Computed values

Within r2SCAN, CaCdAl8O14 (space group C2) (ε_[010] = +1.5%, uniaxial) is found to have a distance from O to its farthest first-shell neighbor of 1.802 angstrom. Within HSE06, CaAlGa3O7 (space group P1) (ε_[010] = -1%, uniaxial) is found to have a distance from O to its farthest first-shell neighbor of 1.888 angstrom and an avg. transverse strain ε_T of 0.364 %. Within r2SCAN, HfGeO4 (space group Cmmm) (under biaxial strain of +2% in the (001) plane) is found to have a distance from O to its farthest first-shell neighbor of 2.136 angstrom and an ε_zz (z normal to the (001) plane) of -1.170 %. Within r2SCAN, CaSbO2Cl (space group P21/m) (under biaxial strain of -1% in the (001) plane) is found to have a distance from O to its farthest first-shell neighbor of 2.172 angstrom and an ε_zz (z normal to the (001) plane) of 0.738 %. Within r2SCAN, HfZrGe2O8 (space group Cm) (at 5 GPa) is found to have a distance from O to its farthest first-shell neighbor of 2.171 angstrom and a volumetric change of -2.444 %. AgMnO2 (space group C2/m) (under biaxial strain of -1% in the (100) plane) was studied in r2SCAN (remark: not the ground state), where its distance from O to its farthest first-shell neighbor equals 2.269 angstrom and its ε_zz (z normal to the (100) plane) equals 1.179 %. Within r2SCAN, PNO (space group I212121) is found to have a distance from O to its farthest first-shell neighbor of 1.592 angstrom. Within HSE06, wolframite-type NiMoO4 (space group P2/c) (ε_[100] = +2.4%, uniaxial) (remark: not the ground state) is found to have a distance from O to its farthest first-shell neighbor of 2.154 angstrom and an avg. transverse strain ε_T of -0.720 %.